DFT results

## AlF3(10-14)/AlAs(110) interface
r2SCAN+rVV10 with HSE06 band edges results
valence offset (film less substrate): -7.02 eV
conduction offset (film less substrate): 1.75 eV

## Li2Te(110)/cubic GaN(110) interface
r2SCAN+rVV10 with HSE06 band edges results
valence offset (film less substrate): 1.11 eV
conduction offset (film less substrate): 1.03 eV

## P63/mmc MoSe2(0001) on P63/mmc BN(0001)
r2SCAN+rVV10 with HSE06 band edges results
valence offset (film less substrate): 1.43 eV
conduction offset (film less substrate): -2.69 eV

## CaF2(111)/ZrCl2(0001) interface, lattice match 2
r2SCAN+rVV10 with HSE06 band edges results
valence offset (film less substrate): -5.08 eV
conduction offset (film less substrate): 3.05 eV

## I-42d ZnSnP2(110) on P-4m2 InGaP2(100) [zincblende (110)]
r2SCAN+rVV10 with HSE06 band edges results
valence offset (film less substrate): 0.0244 eV
conduction offset (film less substrate): -0.0391 eV

## Fm-3m NaF(100) on P63/mmc WS2(0001), fit 2
r2SCAN+rVV10 with HSE06 band edges results
valence offset (film less substrate): -3.29 eV
conduction offset (film less substrate): 4.04 eV

## NaInSe2(10-14)/KErS2(10-14) interface
r2SCAN+rVV10 with HSE06 band edges results
remark: 4f levels left out
valence offset (film less substrate): 0.678 eV
conduction offset (film less substrate): -0.740 eV

## rhombohedral Al2O3(01-12)/InBO3(10-11) interface
r2SCAN+rVV10 with HSE06 band edges results
valence offset (film less substrate): -0.248 eV
conduction offset (film less substrate): 3.19 eV